{"compound": "Ag2CuPS4", "space_group": "I-4, No. 82", "method": "DFT (PBEsol)", "lowest Γ-point phonon frequency excluding acoustic modes (imaginary reported as negative) [1/cm]": 16.76}
{"compound": "CsSnBi", "space_group": "P63mc, No. 186", "method": "PET-MAD-S 1.6 (machine-learned potential)", "lowest Γ-point phonon frequency excluding acoustic modes (imaginary reported as negative) [1/cm]": 27.19}
{"compound": "Nb5C2", "space_group": "C2/c", "method": "DFT (PBEsol)", "lowest Γ-point phonon frequency excluding acoustic modes (imaginary reported as negative) [1/cm]": 88.19}
{"compound": "V10Co", "space_group": "C2/m, No. 12", "method": "SevenNet-l3i5 (machine-learned potential)", "lowest Γ-point phonon frequency excluding acoustic modes (imaginary reported as negative) [1/cm]": 112.6}
{"compound": "Y4RuPt3", "space_group": "P4/mmm, No. 123", "method": "PET-OMat-S (machine-learned potential)", "lowest Γ-point phonon frequency excluding acoustic modes (imaginary reported as negative) [1/cm]": 40.74}
{"compound": "Sb6Se2Te7", "space_group": "Cm, No. 8", "method": "SevenNet-0+D3(BJ) (machine-learned potential)", "lowest Γ-point phonon frequency excluding acoustic modes (imaginary reported as negative) [1/cm]": 31.46}
{"compound": "HfPd2Cu", "space_group": "P4/mmm, No. 123", "method": "DFT (PBEsol)", "lowest Γ-point phonon frequency excluding acoustic modes (imaginary reported as negative) [1/cm]": 118.0}
{"compound": "MgCu3Ga2", "space_group": "P63/mmc", "method": "DFT (PBEsol)", "lowest Γ-point phonon frequency excluding acoustic modes (imaginary reported as negative) [1/cm]": 46.41}
{"compound": "Ta2NbP3", "space_group": "R32, No. 155", "method": "PET-OMAD-S (machine-learned potential)", "lowest Γ-point phonon frequency excluding acoustic modes (imaginary reported as negative) [1/cm]": 140.6}
{"compound": "Nb2Ru6B", "space_group": "Fm-3m, No. 225", "method": "DFT (PBEsol)", "lowest Γ-point phonon frequency excluding acoustic modes (imaginary reported as negative) [1/cm]": 122.5}
{"compound": "NbMo2Pt", "space_group": "Ama2, No. 40", "method": "DFT (PBEsol)", "lowest Γ-point phonon frequency excluding acoustic modes (imaginary reported as negative) [1/cm]": 73.56}
{"compound": "Bi3InTe6", "space_group": "Cmc21, No. 36", "method": "PET-OMat-S (machine-learned potential)", "lowest Γ-point phonon frequency excluding acoustic modes (imaginary reported as negative) [1/cm]": 11.86}
{"compound": "In3Ga3STe5", "space_group": "Cm, No. 8", "method": "rVV10", "lowest Γ-point phonon frequency excluding acoustic modes (imaginary reported as negative) [1/cm]": 34.68}
{"compound": "V4Rh", "space_group": "C2/m", "method": "SevenNet-l3i5 (machine-learned potential)", "lowest Γ-point phonon frequency excluding acoustic modes (imaginary reported as negative) [1/cm]": 64.75}
{"compound": "Ga2Al5N7", "space_group": "C2/m, No. 12", "method": "DFT (PBEsol)", "lowest Γ-point phonon frequency excluding acoustic modes (imaginary reported as negative) [1/cm]": 191.5}
{"compound": "ZrV4Ru5", "space_group": "P4/mmm, No. 123", "method": "DFT (PBEsol)", "lowest Γ-point phonon frequency excluding acoustic modes (imaginary reported as negative) [1/cm]": 58.44}